Computed values

the gas-phase protolysis NbH3Cp2 + HCOOH → NbH3(HCOO)Cp + CpH was studied in ωB97X-D3(BJ), where its reacting Nb-C bond length in reactant 1 equals 2.37 Å, its Nb–C Mayer bond order in the first reactant (reacting bond) equals 2.02, its Nb partial charge in the first reactant (Hirshfeld scheme) equals 0.41 e, its bond distance d(H–O) (reactant 2, reacting bond) equals 0.97 Å and its Mayer's bond order for the reacting hydrogen-oxygen bond in the second-listed reactant equals 0.95.
Within CCSD(T)//ωB97X-D3(BJ), the gas-phase ion-pair formation e⁻ + AcOnBu → nBu⁺ (rearranged) + OAc⁻ + e⁻ (parent molecule: butyl acetate) (remark: not checked against measurements) is found to have a thermochemical onset at 0 K of 7.73 eV.
A S-on-O substitution paired with an O interstitial (S$_{O}$–O$_{i}$) in α-quartz SiO$_2$ (charge +1, spin 1/2, about C1 symmetry, nucleus: O with 2 Si at 1.61 to 1.62 Å, 2.98 Å from the atom with the most spin) was studied in DFT-HSE06, where its ¹⁷O A$_{iso}$ equals -5.81 MHz, its ¹⁷O anisotropic hfi parameter (A∥ − a)/2 equals -2.94 MHz, its ¹⁷O nuclear quadrupole coupling e²Qq/h equals -5.32 MHz, its asymmetry of the EFG tensor equals 0.17, its site spin magnetisation (Voronoi-cell integration) equals 0.018 electrons and its s-projected spin magnetization within the atom's PAW sphere equals 0.001 electrons.
An O atom (bonded to 2 Ga and 1 Zn; 3.55 Å from the defect) at an O vacancy with one H 2.5 Å away (charge -1; as H on metal; the missing O was bonded to 1 In and 2 Zn; the metals nearest to the vacant site are Zn at 1.2 Å, In at 1.9 Å, Zn at 2.8 Å, Ga at 3.1 Å and Ga at 3.4 Å) in low-density non-crystalline InGaZnO$_4$ (mass density 5.24 g/cm³) was studied in DFT-r2SCAN (remark: not checked against measurements; a learned potential made the glass; metals trap two of the electrons, and in HSE06 such forms are almost never as stable as charge +1; without the cell's charged background, about 0.2 eV higher per unit of positive charge; with the core hole its sign may differ), where its initial-state ΔBE(O 1s) vs. the O mean in the defect-free film equals 0.47 eV and its ΔE$_B$(O 1s, initial state) with respect to the same site in the defect-free cell equals 0.51 eV.
Zr on Hf's site next to Zr on Hf's site in HfO2 in Pca21 (charge -1, spin 1/2, about C1 symmetry, nucleus: O with 2 Hf at 2.01 to 2.08 Å and 1 Zr at 2.19 Å, 3.58 Å from the atom with the most spin) was studied in DFT-HSE06 (remark: the electron may be partly the host's own), where its ¹⁷O A$_{iso}$ equals -16.4 MHz, its ¹⁷O anisotropic hfi parameter (A∥ − a)/2 equals -4.40 MHz, its ¹⁷O nuclear quadrupole coupling e²Qq/h equals 1.85 MHz, its asymmetry of the EFG tensor equals 0.59, its site spin magnetisation (Voronoi-cell integration) equals 0.061 electrons and its s-projected spin magnetization within the atom's PAW sphere equals 0.002 electrons.
Within HSE06 on r2SCAN+rVV10 geometries, P42/nmc tetragonal Hf$_{0.5}$Zr$_{0.5}$O$_2$, Sc on 12.5% of cation sites, compensating O vacancies on 3.12% of O sites (in-plane lattice fixed to the polar phase's (001) plane at -2% biaxial strain, most stable orientation of this phase, one Hf$_{14}$Zr$_{14}$Sc$_4$O$_{62}$ special quasirandom structure) (remark: not checked against measurements; the polar phase is strongly distorted) is found to have a highest occupied electronic level measured from that of the polar Pca2_1 film, with energies lined up at the anions of -0.13 eV and a CBO with respect to the polar Pca21 film, aligned at the anions of 0.26 eV.
A Ge-on-Ti substitution (Ge$_{Ti}$) in TiB$_2$ in P6/mmm, No. 191 (chemical potentials bounded by the elemental phases or spontaneous vacancy formation, competing compounds not considered) was studied in PBEsol on r2SCAN geometries (remark: not checked against measurements; may not be converged with the cell's size), where its solution energy of Ge under Ti-rich conditions, relative to bulk Ge equals 7.10 eV and its solution energy of Ge under B-rich conditions, relative to bulk Ge equals 3.72 eV.
an isolated Co adatom on Al(111) whose top layer contains Ge at a fraction of 1/4 was studied in r2SCAN+rVV10 (remark: functionals disagree on its spin; the added element's arrangement is assumed), where its d$_{TS}$(ad–Al), shortest, lowest-barrier hop equals 2.32 Å, its adatom height at the transition state of the easiest hop, relative to the clean surface's outermost atom equals 1.54 Å and its Hirshfeld spin moment (absolute value) of the diffusing adatom at the top of the lowest hopping barrier equals 1.75 μB.
Within r2SCAN molecular dynamics, the recoil ejection of MoCl from the surface of Cl/Mo(100) at a coverage of 5.1 atoms/nm² (collective kick of the MoCl unit (shared ligands in) along the surface normal, outward, 9 Mo–Mo and 1 Cl–Mo bonds to the surface, Mo at −2.12 Å relative to the highest atom, 0.79 nm² cell, 0 K, one 8.187 eV trajectory) is found to have a max. MoCl restoring force of 4.23 eV/Å, a vertical displacement of MoCl at maximum force of 0.79 Å, an ejection angle from the surface normal as the MoCl clears the surface of 41 deg, an E$_{trans}$,∥(MoCl) on clearing the surface of 0.28 eV, a rotational and vibrational kinetic energy of MoCl on leaving the surface of 0.28 eV and a substrate kinetic energy as MoCl escapes from the surface of 0.27 eV.
the aqueous conversion of [Bi(C6H6O7)(H2O)5]⁺ (distorted dodecahedral, singlet, ligand bound by 1 alcohol OH and 2 carboxyl O, protonated at carboxyl O and coordinated alcohol O) to [Bi(C6H6O7)(H2O)4]⁺ (pentagonal bipyramidal, singlet, ligand bound by 1 alcohol OH and 2 carboxyl O, protonated at carboxyl O and coordinated alcohol O) (balanced by liquid water; ligand, in any protonation state: citrate) was studied in PBE0-D3(BJ)/SMD//B3LYP-D4 with no outer waters (remark: not checked against measurements), where its standard free energy change ΔG° at 25 °C equals -1.7 kJ mol⁻¹.
Within DFT-PBEsol, monoclinic (P21/c) HfO2 with Mg on 3.12% of the cation sites and Mo on 3.12% of the cation sites (stress-free, one quasi-random Hf30MgMoO64 cell) (remark: not checked against measurements) is found to have a shortest pseudocubic lattice parameter of 5.089 Å, a median of the three pseudocubic lattice parameters of 5.166 Å and a longest cell edge in the pseudocubic setting of 5.265 Å.
Within DFT-r2SCAN, a Mg-on-Zr substitution paired with a Mg-on-Zr substitution (Mg$_{Zr}$–Mg$_{Zr}$) in monoclinic ZrO$_2$ in P2$_1$/c, No. 14 (charge -2, atom: Mg with 6 O at 2.06 to 2.34 Å, part of the defect) is found to have a net Bader charge on Mg in the ground state of 1.70 e.
Within DFT-r2SCAN, the Mn_Ru-H_i pair in Ru in P6$_3$/mmc, No. 194 (supercell of 96 sites, pair distance 3.30 Å, 3 shared host neighbours, H with 6 neighbouring Ru) is found to have a minimum H-Ru distance of 1.92 Å.
One Kr atom in GeSe$_2$ with an amorphous structure (guest in the most stable position of one cell, its centre 3.34 Å from the nearest atom of the empty glass, nearest guest–host pair Kr–Se at 3.67 Å) was studied in r2SCAN on r2SCAN+rVV10 geometries (remark: not checked against measurements; a learned potential made the glass), where its E$_{sol}$ (vs. free gas, < 0 if bound) equals 0.07 eV.
Si$_{0.5}$Ge$_{0.5}$(100)-(2×1) precovered with 1 ML H (one per dimer atom), after adsorptive uptake of 19.6 O/nm² (cell area 1.23 nm²) was studied in r2SCAN+rVV10 (remark: a rebuilt layer, which a real surface needn't reach; one random arrangement of the alloy; this method missed its lab check on level shifts), where its local LUMO energy in the slab's upper half (vacuum level as zero) equals -4.12 eV.
CO-precovered Ir(111) (7.8 CO per nm²) with adsorbed CO$_2$ (A = 1.03 nm²) was studied in rev-vdW-DF2, where its oxygen–carbon bond length in the adsorbate equals 1.17 Å.
an intermediate of the gas-phase ligand exchange Ti(N(CH3)2)4 + SiH2Cl2 → TiH(N(CH3)2)3 + SiHCl2N(CH3)2 (singlet state, old and new bonds both present) was studied in ωB97X-D3(BJ), where its ΔS with respect to the free reactants at 298 K and 1 bar equals -205.9 J/(mol K), its Ti–Si distance for the extra bond between the two reactants equals 2.88 Å, its Mayer bond index of the additional Ti–Si bond joining the two reactants equals 0.19 and its Hirshfeld charge of the first reactant fragment equals 0.27 e.
Within ωB97M-V/C-PCM//B3LYP-D4, the aqueous cleavage of the Sn-O bond of Sn(OH)3-OIn(OH)2(H2O) (a cluster model of an oxide of In, Ga, Zn or Sn, such as IGZO or ITO) by acid hydrolysis with H3O⁺ (3 further explicit waters, etchant at 1 mol/L, hydrolysis) (remark: this method missed its lab check; the change with temperature is unreliable; the metal has fewer neighbors than in many solids, so may react far more easily than its film; the metal may hold too few waters; ωB97M-V's barriers on metals are below measured ones; forms with a further bridge, which can be much lower, were left out) is found to have a common logarithm of the transition-state theory (TST) rate per bond per second in 1 molar etchant at 80 °C of 4.7 and a common logarithm of the transition-state theory (TST) rate per bond per second in 1 molar etchant at 160 °C of 6.1.
Within detailed balance with unit sticking on rev-vdW-DF2, adsorbed cyclic CH$_2$CH$_2$CH$_2$CH$_2$CH$_2$CH$_2$ on the Ti$_5$Si$_3$(0001) surface exposing both Si and Ti (remark: this method missed its lab check on binding energies; the program warned about an electronic state) is found to have a log10 of the desorption rate constant in s⁻¹ at 200 °C of 8.3, a log10 of the desorption rate constant in s⁻¹ at 300 °C of 9.5 and a log10 of the desorption rate constant in s⁻¹ at 400 °C of 10.3.
titanium–oxygen bond rupture by H$_2$O$_2$ in water, with the oxygen–oxygen bond preserved, for the Ti(OSiH$_3$)$_2$(OH)–OSiH$_3$ cluster representing titanium silicate (3 additional explicit water molecules, 1 M etchant, pathway in which the metal first binds the incoming group) was studied in r2SCAN-D4/SMD//B3LYP-D4 (remark: this method missed its lab check; the change with temperature is unreliable; the metal has fewer neighbors than in many solids, so may react far more easily than its film; the metal may hold too few waters; ωB97M-V's barriers on metals are below measured ones; forms with a further bridge, which can be much lower, were left out), where its common logarithm of the transition-state theory (TST) rate per bond per second in 1 molar etchant at 80 °C equals 7.7.
Within ωB97M-V/SMD//B3LYP-D4, the first intermediate in the aqueous cleavage of the Ge-O bond of GeF3-OSi(OH)3 (a cluster model of a silicate of Ge) by H3PO4 (3 further explicit waters, etchant at 1 mol/L, associative path; at this point: adduct) is found to have a Ge-O Wiberg bond order (bond to the leaving group) of 0.77, an IAO-derived charge of the germanium center of 1.93 e and a leaving-oxygen IAO charge of -0.97 e.
an isolated slab with 8 metal-atom layers built from bulk ferroelectric Pca21 Hf$_{0.5}$Zr$_{0.5}$O$_2$ in the (101) orientation ((1×2) slab polarized along c, alternating planes of hafnium and zirconium, 1 O²⁻ per 74 Å² cell taken from the negative face and placed on the positive face) was studied in one-shot HSE06 on r2SCAN+rVV10 orbitals and geometries (remark: not checked against measurements; the bare film is only metastable), where its per-pair energy of adding charges to the surfaces of the bare film (negative means energetically favourable) equals -1.086 eV and its ionisation potential shift relative to the clean slab (measured from the bulk valence band maximum, averaged over the two faces) equals 0.08 eV.
Within HISS, a vanadium-on-Al substitution in α-Al$_2$O$_3$ (spin-polarized, total moment 1 μB at charge state +1 and 2 μB at charge state 0) (remark: such values missed their lab check) is found to have a vertical photoluminescence energy for electron capture at charge +1 of 5.20 eV, a vertical optical transition energy for electron ionization at q = 0 of 7.85 eV, a vertical emission energy for radiative hole capture at charge state 0 of 1.60 eV and a vertical optical ionization energy, hole to the valence band, initial charge state +1 of 4.25 eV.
An O atom (neighbours Ga at 1.80 Å (which has 3 O), Ga at 1.84 Å (4 O), Zn at 2.00 Å (4 O); 2.81 Å from the defect) at an O vacancy (charge +1; the missing O was bonded to 2 Ga and 1 Zn; nearest metals Ga at 1.7 Å, Ga at 1.7 Å, Zn at 2.1 Å, Zn at 3.6 Å and Zn at 3.8 Å) in amorphous Ga-Zn oxide (Ga:Zn = 2:1) was studied in DFT-r2SCAN (remark: a learned potential made the glass; this form is never the stable one in HSE06), where its s-projected atomic spin population (PAW sphere) equals 0.004 electrons and its p-projected spin density integrated over the atomic PAW sphere equals 0.048 electrons.